{"compound": "Zr(NMe2)4 adsorbed on α-cristobalite SiO2(101) with 4.9 single silanols per nm²", "system": "coverage 0.61 per nm², reacted: ZrC8H26N4 (with H2 from the surface, on O)", "method": "RPBE-D3//r²SCAN+rVV10", "remark": "the same calculation in r2SCAN+rVV10 missed its lab check; other products may be lower", "reactive adsorption energy from the gas (negative if exothermic) [eV]": -2.58}
{"compound": "HCOOH on the bare TiN(100) surface", "system": "coverage 0.86 per nm², reacted: split into CHO2 (on Ti) and H (on N), 1 O-H bond opened", "method": "vdW-DF2", "remark": "the same calculation in r2SCAN+rVV10 missed its lab check; other products may be lower", "reactive adsorption energy from the gas (negative if exothermic) [eV]": -1.71}
{"compound": "PH3 adsorbed on bare RuAl(110)", "system": "coverage 1.00 per nm², reacted: split into PH (on Ru) and 2 × H (on Ru), 2 P-H bonds opened", "method": "rev-vdW-DF2", "remark": "the same calculation in r2SCAN+rVV10 missed its lab check; other products may be lower", "reactive adsorption energy from the gas (negative if exothermic) [eV]": -3.16}
{"compound": "SiBr4 on clean Ir(111)", "system": "coverage 0.98 per nm², reacted: split into SiBr2 (on Ir) and 2 × Br (on Ir), 2 Br-Si bonds opened", "method": "vdW-DF2", "remark": "the same calculation in r2SCAN+rVV10 missed its lab check; other products may be lower", "reactive adsorption energy from the gas (negative if exothermic) [eV]": -1.86}
{"compound": "Si(nPr)Cl3 adsorbed on bare W(110)", "system": "coverage 0.88 per nm², reacted: split into SiC3H7 (on W) and 3 × Cl (on W), 3 Si-Cl bonds opened", "method": "r²SCAN+rVV10", "remark": "this method missed its lab check; other products may be lower", "reactive adsorption energy from the gas (negative if exothermic) [eV]": -5.73}
{"compound": "CoCp(CO)2 adsorbed on Si(100)-(2×1), with one F on each dimer atom", "system": "coverage 0.85 per nm², reacted: 1 of its O on 1 Si, 1 of its C on 1 Si, inserted into a surface bond, and in the surface 1 Si-Si bond opened", "method": "rev-vdW-DF2//r²SCAN+rVV10", "remark": "not checked against measurements; other products may be lower", "reactive adsorption energy from the gas (negative if exothermic) [eV]": -0.50}
{"compound": "AlMe3 adsorbed on bare AlN(10-10)", "system": "coverage 1.08 per nm², reacted: split into AlC2H6 (on Al and N) and CH3 (on Al), 1 Al-C bond opened", "method": "HSE06-D3//r²SCAN+rVV10", "remark": "not checked against measurements; counts from the monomer, though the vapour can be largely dimers; other products may be lower", "reactive adsorption energy from the gas (negative if exothermic) [eV]": -3.76}
{"compound": "SiH3(NMe2)/Rh(111) adsorption system with no coadsorbates", "system": "coverage 1.01 per nm², reacted: split into SiC2H6N (on Rh) and 3 × H (on Rh), 3 Si-H bonds opened", "method": "r²SCAN+rVV10", "remark": "this method missed its lab check", "reactive adsorption energy from the gas (negative if exothermic) [eV]": -4.53}
{"compound": "AlCl3 adsorbed on Mo(110), with half a layer of O in threefold hollows (2×1)", "system": "coverage 0.89 per nm², reacted: split into AlCl2 (on O) and Cl (on Mo), 1 Al-Cl bond opened", "method": "vdW-DF2", "remark": "not checked against measurements; counts from the monomer, though the vapour can be largely dimers; other products may be lower", "reactive adsorption energy from the gas (negative if exothermic) [eV]": -2.13}
{"compound": "MoF6/anatase-TiO2(101), clean surface", "system": "coverage 0.86 per nm², reacted: split into MoF5 (on O and Ti) and F (on Ti), 1 Mo-F bond opened", "method": "ωB97M-V//r²SCAN+rVV10", "remark": "not checked against measurements; other products may be lower", "reactive adsorption energy from the gas (negative if exothermic) [eV]": -2.23}
{"compound": "SiCl4 adsorbate on a bare β-Si3N4(10-10) slab", "system": "coverage 0.76 per nm², reacted: split into SiCl2 (on N) and 2 × Cl (on Si), 2 Si-Cl bonds opened", "method": "RPBE-D3//r²SCAN+rVV10", "remark": "not checked against measurements; other products may be lower", "reactive adsorption energy from the gas (negative if exothermic) [eV]": -6.06}
{"compound": "Sn(NMe2)4 adsorbed on amorphous HfO2 with 6.7 OH per nm²", "system": "coverage 0.84 per nm², reacted: SnC8H25N4 (with H from the surface, on Hf and O)", "method": "HSE06-D3//r²SCAN+rVV10", "remark": "not checked against measurements; one small patch, and a learned potential made the glass; other products may be lower", "reactive adsorption energy from the gas (negative if exothermic) [eV]": -2.48}
{"compound": "XeF2 adsorbed on bare rutile SnO2(110)", "system": "coverage 0.78 per nm², reacted: split into XeF (on O) and F (on Sn), 1 Xe-F bond opened", "method": "rev-vdW-DF2//r²SCAN+rVV10", "remark": "not checked against measurements; depends on the slab's thickness; other products may be lower", "reactive adsorption energy from the gas (negative if exothermic) [eV]": -1.85}
{"compound": "AlMe3 adsorbed on Pt(111), with a quarter layer of O in fcc hollows (2×2)", "system": "coverage 0.94 per nm², reacted: split into AlC2H6 (on O and Pt) and CH3 (on O), 1 Al-C bond opened", "method": "r²SCAN+rVV10", "remark": "not checked against measurements; counts from the monomer, though the vapour can be largely dimers; other products may be lower", "reactive adsorption energy from the gas (negative if exothermic) [eV]": -4.02}
{"compound": "SiH2Cl2 adsorbed on hydroxylated hexagonal La2O3(0001) with 10.0 OH per nm²", "system": "coverage 0.83 per nm², reacted: split into SiH2 (on O) and 2 × Cl (on La), 2 Si-Cl bonds opened", "method": "rev-vdW-DF2//r²SCAN+rVV10", "remark": "not checked against measurements; one of several forms of this termination; the surface is metastable, as it has a lower form; other products may be lower", "reactive adsorption energy from the gas (negative if exothermic) [eV]": -3.05}
{"compound": "SiCl4 adsorbed on bare Si0.5Ge0.5(100), with buckled dimers (p(2×2))", "system": "coverage 0.82 per nm², reacted: split into SiCl3 (on Ge) and Cl (on Si), 1 Si-Cl bond opened", "method": "RPBE-D3//r²SCAN+rVV10", "remark": "the same calculation in r2SCAN+rVV10 missed its lab check; one random arrangement of the alloy; other products may be lower", "reactive adsorption energy from the gas (negative if exothermic) [eV]": -1.93}
{"compound": "Ge(100)-(2×1) with one H on each dimer atom and adsorbed ClF3", "system": "coverage 0.78 per nm², reacted: split into FCl (on H) and 2 × F (on Ge), 2 Cl-F bonds opened", "method": "HSE06-D3//r²SCAN+rVV10", "remark": "not checked against measurements; other products may be lower", "reactive adsorption energy from the gas (negative if exothermic) [eV]": -5.12}
{"compound": "AlCl3 on the clean bixbyite Y2O3(111) surface", "system": "coverage 0.52 per nm², reacted: split into AlCl2 (on O and Y) and Cl (on Y), 1 Al-Cl bond opened", "method": "RPBE-D3//r²SCAN+rVV10", "remark": "not checked against measurements; counts from the monomer, though the vapour can be largely dimers; other products may be lower", "reactive adsorption energy from the gas (negative if exothermic) [eV]": -3.87}
{"compound": "acetone adsorbed on Ru(0001), with a full layer of H in fcc hollows", "system": "coverage 0.99 per nm², reacted: C3H7O (with H from the surface, on Ru)", "method": "r²SCAN+rVV10", "remark": "not checked against measurements; other products may be lower", "reactive adsorption energy from the gas (negative if exothermic) [eV]": -0.99}
{"compound": "AlCl3 on GaN(10-10) with OH on all top Ga sites and H on all top N sites, one per site", "system": "coverage 1.01 per nm², reacted: split into AlOHCl2 (with OH from the surface, on O) and Cl (on Ga), 1 Al-Cl bond opened", "method": "r²SCAN+rVV10", "remark": "not checked against measurements; counts from the monomer, though the vapour can be largely dimers; other products may be lower", "reactive adsorption energy from the gas (negative if exothermic) [eV]": -2.65}
{"compound": "Hf(OEt)4 adsorbed on 4H-SiC(0001), with one OH on each top Si atom", "system": "coverage 0.56 per nm², reacted: HfC8H21O4 (with H from the surface, on O)", "method": "r²SCAN+rVV10", "remark": "not checked against measurements; an idealized termination; counts from the monomer, though the vapour can be largely dimers; other products may be lower", "reactive adsorption energy from the gas (negative if exothermic) [eV]": -1.98}
{"compound": "PCl3 adsorbed on hydroxylated α-Al2O3(0001) with 15.3 × 10¹⁴ bridging OH per cm²", "system": "coverage 0.73 per nm², reacted: split into PCl2 (on O) and HCl (with H from the surface, unbound), 1 P-Cl bond opened", "method": "RPBE-D3//r²SCAN+rVV10", "remark": "not checked against measurements; other products may be lower", "reactive adsorption energy from the gas (negative if exothermic) [eV]": -0.99}
{"compound": "ZnEt2 adsorbed on bare α-MoO3(010)", "system": "coverage 0.77 per nm², reacted: split into Zn (on O) and C4H10 (unbound), 2 Zn-C bonds opened and 1 C-C bond formed", "method": "rev-vdW-DF2//r²SCAN+rVV10", "remark": "not checked against measurements; electrons probably enter the slab's conduction band, so it's sensitive to the cell and method; other products may be lower", "reactive adsorption energy from the gas (negative if exothermic) [eV]": -1.97}
{"compound": "adsorption of MoOCl4 on Ta-terminated θ-TaN(0001) (bare)", "system": "coverage 1.12 per nm², reacted: split into MoCl2 (on Ta), O (on Ta) and 2 × Cl (on Ta), 1 Mo-O and 2 Mo-Cl bonds opened", "method": "vdW-DF2", "remark": "the same calculation in r2SCAN+rVV10 missed its lab check; the surface is metastable, as it has a lower form", "reactive adsorption energy from the gas (negative if exothermic) [eV]": -8.65}
{"compound": "Si2Cl6/wurtzite ZnO(10-10) adsorption system, fluorinated surface with 11.9 fluorine atoms/nm²", "system": "coverage 0.75 per nm², reacted: split into Si2Cl4 (on F and O) and 2 × Cl (on Zn), 2 Si-Cl bonds opened", "method": "r²SCAN+rVV10", "remark": "not checked against measurements; the surface is metastable, as it has a lower form; other products may be lower", "reactive adsorption energy from the gas (negative if exothermic) [eV]": -2.26}
{"compound": "trisilylamine adsorbed on fluorinated β-Ga2O3(010), with 2.9 terminal F and 8.7 bridging F per nm²", "system": "coverage 0.73 per nm², reacted: split into Si3NH8F (with F from the surface, on Ga) and H (on Ga), 1 Si-H bond opened", "method": "ωB97M-V//r²SCAN+rVV10", "remark": "not checked against measurements; the surface is metastable, as it has a lower form; other products may be lower", "reactive adsorption energy from the gas (negative if exothermic) [eV]": -1.92}
{"compound": "tBuCOOH adsorbed on hydroxylated monoclinic ZrO2(-111), with 4.5 bridging OH per nm²", "system": "coverage 0.75 per nm², reacted: split into C5H9O2 (on Zr) and H (on O), 1 O-H bond opened", "method": "HSE06-D3//r²SCAN+rVV10", "remark": "not checked against measurements; other products may be lower", "reactive adsorption energy from the gas (negative if exothermic) [eV]": -1.95}
{"compound": "AlMe3 adsorbed on fluorinated bixbyite In2O3(111), with 10.1 F per nm²", "system": "coverage 0.56 per nm², reacted: split into AlCH3 (on F) and C2H6 (unbound), 2 Al-C bonds opened and 1 C-C bond formed", "method": "rev-vdW-DF2//r²SCAN+rVV10", "remark": "not checked against measurements; electrons probably enter the slab's conduction band, so it's sensitive to the cell and method; one of several forms of this termination; counts from the monomer, though the vapour can be largely dimers; other products may be lower", "reactive adsorption energy from the gas (negative if exothermic) [eV]": -5.37}
{"compound": "Et2Zn on a clean Ta(110) surface", "system": "coverage 0.81 per nm², reacted: split into ZnC2H5 (on Ta) and C2H5 (on Ta), 1 Zn-C bond opened", "method": "rev-vdW-DF2", "remark": "the same calculation in r2SCAN+rVV10 missed its lab check; other products may be lower", "reactive adsorption energy from the gas (negative if exothermic) [eV]": -2.66}
{"compound": "H2S on the bare TiC(100) surface", "system": "coverage 0.82 per nm², reacted: split into SH (on C and Ti) and H (on C), 1 S-H bond opened", "method": "RPBE", "remark": "the same calculation in r2SCAN+rVV10 missed its lab check; other products may be lower", "reactive adsorption energy from the gas (negative if exothermic) [eV]": -0.38}
{"compound": "MgCp2 adsorbed on bare Cu(111)", "system": "coverage 1.14 per nm², reacted: split into MgC5H5 (on Cu) and C5H5 (on Cu), 5 Mg-C bonds opened", "method": "rev-vdW-DF2", "remark": "the same calculation in r2SCAN+rVV10 missed its lab check; other products may be lower", "reactive adsorption energy from the gas (negative if exothermic) [eV]": -1.48}
{"compound": "MoO2Cl2 on clean Ni(111)", "system": "coverage 1.20 per nm², reacted: split into MoO2Cl (on Ni) and Cl (on Ni), 1 Mo-Cl bond opened", "method": "rev-vdW-DF2", "remark": "the same calculation in r2SCAN+rVV10 missed its lab check; other products may be lower", "reactive adsorption energy from the gas (negative if exothermic) [eV]": -2.51}